Computed values

At the HSE06 ΔSCF on r2SCAN+rVV10 geometries level, an N atom (in C8H25N4Zr; bonded to 2 C and Zr; one of 2 alike) of reacted Zr(NMe2)4 (turned into C8H25N4Zr (with H from the slab, on Ga and O)) on a-InGaZnO₄ (6.9 OH/nm²) (areal coverage of 0.86 per square nanometer) (remark: not checked against measurements; one small patch, and a learned potential made the glass; the surface is metastable, as it has a lower form; other products may be lower) shows a N 1s core-electron binding energy shift (ΔCEBE) from N attached to 2 C and one Zr in gaseous Zr(N(CH3)2)4 of -0.57 eV. At the B2GP-PLYP-D3(BJ)//ωB97X-D3(BJ) level, the gas-phase dissociation AlMe(nBu) → Al(nBu) + CH3 (remark: not checked against measurements) shows a BDE at 0 K of 1.89 eV. According to r2SCAN, an O atom (bonded to 3 In and 1 Ga; 2.63 Å from the defect) at interstitial H (charge +1; as a hydroxyl; nearest metals In at 2.4 Å, In at 2.6 Å, In at 2.7 Å, In at 2.7 Å and Ga at 2.9 Å) in amorphous In-Ga oxide (In:Ga = 2:1) (remark: such values missed their lab check; a learned potential made the glass) has a ¹⁷O quadrupole coupling constant (C_Q) of 1.44 MHz and a quadrupolar asymmetry of 0.54. At the PBE0-D3(BJ)/SMD//B3LYP-D4 level, the aqueous cleavage of the Zn-O bond of Zn(OH)(H2O)2-OIn(OH)2(H2O) (a cluster model of an oxide of In, Ga, Zn or Sn, such as IGZO or ITO) by water (pure-water hydrolysis, 3 explicit water molecules added) (remark: this method missed its lab check; includes the metal's uptake of water; the metal may hold too few waters; forms with a further bridge, which can be much lower, were left out) shows a Gibbs energy change ΔG for forming the prereaction complex from the separated reactants at 25 °C of -13.5 kJ mol⁻¹, a transition-state Gibbs energy with respect to the separated reactants (Zn–O scission, 25 °C) of 28.3 kJ mol⁻¹ and a Gibbs energy ΔG of the post-reactive complex relative to the reactants at infinite separation (25 °C) of -0.2 kJ mol⁻¹. At the harmonic transition-state theory on rev-vdW-DF2 level, SiHCH₂CHCH₂* → SiCH₂CHCH₂* + H* on Ni/Si-terminated NiSi(111) (remark: this method missed its lab check on barriers; a pose that displaces a surface atom is lower; the saddle is mainly another motion than the bond's breaking) shows a log10 of the site-normalized backward rate constant in s⁻¹ at unit coverages, 300 °C of 5.0. According to RPBE//PBE0-D3(BJ), the gas-phase reaction vtms → SiH(CH3)3 + C2H2 (vtms: vinyltrimethylsilane, SiC5H12) (remark: the same calculation in ωB97M-V missed its lab check on main-group barriers) has a ΔH‡(298 K), single step of 340.8 kJ mol⁻¹. At the transition-state theory on r2SCAN+rVV10 level, the reaction [C5H13O2Si]* + Ru(tmm)(CO)3 → [C5H13O2Si]Ru(tmm)(CO)2* + CO (Ru(tmm)(CO)3 = tricarbonyl(trimethylenemethane)ruthenium) at a full inhibitor layer of trimethoxy(propyl)silane (bound by Si(nPr)(OMe)3 + H* → SiC5H13O2* + CH4O; 2.0 per nm²), less one molecule per cell, on amorphous WO₃ slab with a surface OH density of 4.1 per nm², modeling the native oxide on tungsten (surface cell area 1.46 nm², p = 10 Pa) (remark: not checked against measurements; an unconfirmed saddle; one patch of a glass that a learned potential made; with estimated vibrations) shows a log10(r_net / s⁻¹) per site at 150 °C, competing reactions neglected of -16.1, a log10(r_net / s⁻¹) per site at 250 °C, competing reactions neglected of -13.2 and a log10(r_net / s⁻¹) per site at 350 °C, competing reactions neglected of -11.2. At the r2SCAN on r2SCAN+rVV10 geometries level, a c-HfO₂ (100) slab in vacuum (Fm-3m, 6 cation layers) (clean surface, symmetry-constrained) (remark: not checked against measurements; keeps its phase only while its symmetry is held) shows a surface formation energy (mean of both faces) of 2.68 J m-2, an excess energy over the monoclinic bulk crystal (space group P21/c) of 941.4 meV per cation and an abs(E_vac(top face) − E_vac(bottom face)) of 0.00 eV. According to B3LYP-D4/C-PCM, the fourth transition state in the aqueous cleavage of the Si-N bond of Si(NH2)2F-NHSiH3 (a cluster model of silicon nitride) by water (3 further explicit waters, in pure water, associative path; at this point: H transfer) has an interatomic distance r(Si-N) for the bond to the departing group of 1.982 angstrom and an abs(ν_imag) of 770 cm-1. According to transition-state theory on optB88-vdW//r2SCAN+rVV10, tricarbonyl(cycloheptatriene)molybdenum adsorbed on a full inhibitor layer of bis(dimethylamino)dimethylsilane (bound by SiMe2(NMe2)2 → SiC6H17N2* + ½ H2; 2.0 per nm²) on Mo(110) (clean surface) (lateral cell area: 1.54 nm²) (remark: not checked against measurements; it binds more strongly between the inhibitors; with estimated vibrations) has an activation energy of non-dissociative desorption at 250 °C (Arrhenius) of 0.73 eV, a decadic logarithm of the molecular desorption rate constant in s⁻¹ at 150 °C of 9.2, a decadic logarithm of the molecular desorption rate constant in s⁻¹ at 250 °C of 10.9 and a decadic logarithm of the molecular desorption rate constant in s⁻¹ at 350 °C of 12.0. At the optB88-vdW//r2SCAN+rVV10 level, the reaction O-[C2H6ClSi]* + Hf(NMe2)4 → O-Hf(NMe2)3* + [C2H6ClSi]NMe2 (Hf(NMe2)4 = tetrakis(dimethylamido)hafnium) at a full inhibitor layer of dichlorodimethylsilane (bound by SiMe2Cl2 + H* → SiC2H6Cl* + HCl; 2.8 per nm²), less one molecule per cell, on amorphous SiO2 with 4.1 OH per nm² (1.45 nm² cell) (remark: not checked against measurements; one patch of a glass that a learned potential made; the slab has a lower form) shows an energy change of reaction from isolated reactants to adsorbed products of -0.80 eV and a ΔEr for non-interacting reactants going to non-interacting products of -0.83 eV. According to transition-state theory on r2SCAN+rVV10, the reaction [C2H2N3]* + Ru(tmm)(CO)3 → [C2H2N3]Ru(tmm)(CO)2* + CO (Ru(tmm)(CO)3 = tricarbonyl(trimethylenemethane)ruthenium) at a full inhibitor layer of 1,2,4-triazole (bound by triazole + NH2* → C2H2N3* + NH3; 3.4 per nm²) on amorphous Si₃N₄ with 4.3×10¹⁴ cm⁻² NH₂ and 4.3×10¹⁴ cm⁻² NH (surface cell area 1.16 nm², p = 10 Pa) (remark: not checked against measurements; from a constrained structure, not a true saddle; its edge-sharing tetrahedra may be unusually reactive; one patch of a glass that a learned potential made; the slab has a lower form; with estimated vibrations) has a base-10 logarithm of the Arrhenius A factor for reaction from the adsorbed precursor state in s⁻¹ at 250 °C of 13.5. According to transition-state theory on optB88-vdW//r2SCAN+rVV10, the reaction Hf(OtBu)4 → C16H35HfO4* + H* (by C-H scission; Hf(OtBu)4 = tetrakis(tert-butoxo)hafnium) on W(110) (clean surface) (surface cell area 1.48 nm², p = 10 Pa) (remark: r2SCAN+rVV10 missed its lab check on sticking probabilities) has an Arrhenius activation energy at 250 °C, relative to the adsorbed state of 0.41 eV, a common logarithm of the forward reaction rate coefficient (per second, from the adsorbed state) at 250 °C of 9.3, a log10(k_−1/s⁻¹) for the reverse step at 250 °C of 4.5 and a lg of the reactive collision probability at the surface at 250 °C of 0.0. According to rev-vdW-DF2, CH₂NH(ads) → CHNH(ads) + H(ads) on ε-TaN(101̄1) (N termination) (remark: this method missed its lab check) has a transition-state energy relative to the adsorbed reactant of 0.56 eV and an energy of the activated complex relative to the reactant in the gas phase of -2.78 eV. According to rev-vdW-DF2//r2SCAN+rVV10, AlMe3 adsorbed on fluorinated β-Ga2O3(010), with 2.9 terminal F and 8.7 bridging F per nm² (associative (non-dissociative) adsorption at 0.73 nm⁻²) (remark: not checked against measurements; partly dissociated, with a bond stretched by over 18%; counts from the monomer, though the vapour can be largely dimers; the surface is metastable, as it has a lower form; at best metastable, as a reacted form is lower in r2SCAN+rVV10) has an electronic adsorption energy ΔE_ads, exothermic negative of -1.87 eV. According to HSE06, monoclinic (P21/c) Hf0.5Zr0.5O2 with La on 6.25% of the cation sites and P on 6.25% of the cation sites (stress-free, one quasi-random Hf14Zr14La2P2O64 cell) (remark: not checked against measurements) has a theoretical VBM–CBM gap (counting any defect levels) of 5.40 eV. According to B2GP-PLYP-D3(BJ)//ωB97X-D3(BJ), gaseous MoCpH(CO)2⁺ (doublet, cation of: dicarbonyl(cyclopentadienyl)hydridomolybdenum) has a change in electronic energy from doublet to quartet of 0.52 eV. At the optB88-vdW//rev-vdW-DF2 level, C₆H₆(ads) on tetragonal MoSi₂(112), Si termination (simulation cell of 1.65 nm² in the surface plane) (remark: not checked against measurements; at best metastable in rev-vdW-DF2) shows a mean adsorption energy (per adsorbate, negative for favorable adsorption) at a surface density of 2.4 nm⁻² of -0.64 eV. According to DD-r2SCAN, Mg substituting for Sc (Mg_{Sc}) in cubic Sc₂O₃ (Ia3̄) (most stable geometry for each charge state) (remark: not checked against measurements) has a lowest principal value of the elastic dipole tensor for q = -1, EF = E_VBM (positive = expansive) of -1.7 eV, a median eigenvalue of Pij for q = -1 and EF = Ev (positive = lattice expansion) of -1.7 eV and a largest principal elastic dipole component, q = -1, Fermi level referenced to and set at the VBM (positive sign for lattice dilation) of -0.2 eV. At the r2SCAN level, GaAs (F4̄3m) (under uniaxial compression along [110], all other stress components relaxed) (remark: past the first instability in r2SCAN) shows an effective elastic modulus of the slowest sound wave at a compressive strain of 16% of -1.7 GPa. According to optB88-vdW on rev-vdW-DF2 geometries, an ordered monolayer of the carboxylic acid C7HF5O2 (R-COOH → RCOO* + ½ H2, R = pentafluorophenyl) on adsorbate-free Cu(111) surface (molecules packed at 2.6 per nm², 1 to a cell) (remark: this kind of calculation missed its lab check; such changes were mostly too negative; noisy by about 0.05 eV) has a work function change upon coating of 0.29 eV. At the harmonic transition-state theory on RPBE//rev-vdW-DF2 level, CH₃C(C)C(CC)CHCHCC(a) → CH₃C(C)C(C)CHCHCC(a) + C(a) on the ruthenium (0001) surface shows a 200 °C forward rate constant, log10(k/s⁻¹) of 7.4, a 300 °C forward rate constant, log10(k/s⁻¹) of 8.5, a 400 °C forward rate constant, log10(k/s⁻¹) of 9.2 and a log10 of the site-normalized backward rate constant in s⁻¹ at unit coverages, 300 °C of 1.5. According to HISS, a Ga dangling bond backed by two As atoms and one O atom near the Al₂O₃ interface with the cation-terminated (001) face of In₀.₅Ga₀.₅As (0.5 Å into the In0.5Ga0.5As from interface 1, the upper cation-terminated (001) face of In0.5Ga0.5As against Al2O3, total charge -1, reaction: Ga-H + H in a bond of the channel → bare Ga + H2) (remark: one path at one site in one model; the bonds that change differ from those named; not checked against measurements) has a forward barrier height of 0.72 eV, a reverse energy barrier of 0.36 eV and a reaction energy of 0.36 eV. At the r2SCAN-D4/SMD//B3LYP-D4 level, the aqueous cleavage of the Si-O bond of Si(OH)3-OC2H5 (a cluster model of deposited SiO2) by acid hydrolysis with H3O⁺ (microsolvated by 3 extra waters, 1 mol/L etchant, associative route) (remark: this method missed its lab check; probably too high, as the hydronium must stay beside the bond) shows a Δ‡G at 25 °C (greatest increase from the reactants or any preceding local minimum) of 63.5 kJ mol⁻¹ and a decadic logarithm of the Eyring–Polanyi rate per bond in s⁻¹ at 25 °C with etchant at 1 mol dm⁻³ of 1.7.